PBEsol+DMFT predicts that a Be atom occupying a Ni lattice site (BeNi) in CaF2-type nickel disilicide (1 out of 8) has a maximum PM-phase persistent d-shell moment of 0.034 μ_B and a maximum instantaneous local moment of a d shell of 0.972 μ_B.
optB88-vdW predicts that a Hf atom occupying an In lattice site (HfIn) in indium(III) arsenide (InAs) (1 out of 27) (remark: doubtful: it includes the strain energy of another functional's geometry) has a substitution energy E_sub of -0.27 eV.
r2SCANh+SOC predicts that a neutral Pt-on-Hf antisite (PtHf) in PtZrHfSe6 in P3m1 (cell size N_atoms = 36) has a calculated largest gap near EF of 0.602 eV and a calculated ε(lowest unoccupied) − ε(highest occupied) of 0.602 eV.
DFT (r2SCAN) predicts that the (100) face of MgBa2As2 in Cmc2_1 (6.8 Å thick film) has an IP of 3.20 eV.
DFT (r2SCAN) predicts that a two-dimensional crystal of CoTeS in P3m1 (number of layers: 2) (remark: doubtful) has a workfunction of 4.59 eV.
HSEsol predicts that a neutral Pd-on-Si antisite (PdSi) in PdZr2Si2 in Immm (cell size N_atoms = 35) has a near-Fermi-level density of states (DOS, window half-width ≈ 0.4 eV) of 0.457 states/eV per atom.
DFT-PBEsol predicts that a Bi atom occupying a Hg lattice site (BiHg) in stannite-type HgCu2SiTe4 (1 out of 5) (remark: doubtful) has a substitution energy E_sub of 1.07 eV.
DFT-PBEsol gives a Sb atom occupying a Te lattice site (SbTe) in PtSeTe in C2/m (1 out of 12) a near-Fermi-level density of states (DOS, window half-width ≈ 0.4 eV) of 0.347 states/eV per atom.
r2SCAN+D3(BJ) predicts that a sheet of Na2HfI6 in R-3 (3 layers) has an IP of 6.72 eV.
HISS predicts that ZnCdMgSe3 in P6_3mc has a conduction-band effective mass of 0.16 m0.
DFT-PBEsol predicts that a (100) film of ScHfSn (about 8 Å thick ({110} on the underlying tetragonal axes), with Zr for the outermost Sc) has a near-Fermi-level density of states (DOS, window half-width ≈ 0.2 eV) of 1.137 states/eV per atom.
DFT-PBEsol gives the (11-20) face of LiNbO3-type magnesium metastannate (5.3 Å thick film) a surface energy of 1.53 J/m2.
In experiments on bulk Cr2B (tetragonal, I4/mcm), the band gap is 0 eV (metallic, no gap). DFT-PBEsol predicts that the (100) surface of Cr2B in I4/mcm (10.2 Å film) has a calculated band gap of 0.00 eV.
hybrid DFT (HSE06) predicts that a neutral Cl vacancy (site 5 of 5) in La2Cl5At in Pm (32-atom cell, from the pure elements) (remark: doubtful: this method may have relaxed the cell to another structure than the given one) has a defect formation enthalpy ΔHf of 4.03 eV.
DFT-PBEsol predicts that a neutral Ti-on-Zn antisite (TiZn) in ZnTiSc2N in P4/mmm (cell size N_atoms = 30) has a near-Fermi-level density of states (DOS, window half-width ≈ 0.4 eV) of 0.785 states/eV per atom.
mBEEF predicts that Ti2FeSi2 in C2/m has a near-Fermi-level density of states (DOS, window half-width ≈ 0.2 eV) of 0.498 states/eV per atom.